DFT results

Within DFT-r2SCAN, C2KO6Y (C2/c) is found to have a volume of 13 Å^3/atom. Within DFT-r2SCAN, CaEu2O6U (P2_1/c) is found to have a volume of 15 Å^3/atom. Within DFT-r2SCAN, B4Ir3Rh3Y2 (P2/m) is found to have a volume of 13 Å^3/atom. As2Cs3Cu3 (R-3m) was studied in r²SCAN+rVV10, where its volume equals 29 Å^3/atom. Within r²SCAN+rVV10, TlGdMnSe3 (Cmcm) is found to have a volume of 27 Å^3/atom. Within DFT-r2SCAN, Nd2O6Rb3Tb (C2/m) is found to have a volume of 18 Å^3/atom. O8RbSe2Tl3 (P-3m1) was studied in DFT-r2SCAN, where its volume equals 19 Å^3/atom. Cs3MoSe3 (C2/m) was studied in r²SCAN+rVV10, where its volume equals 38 Å^3/atom.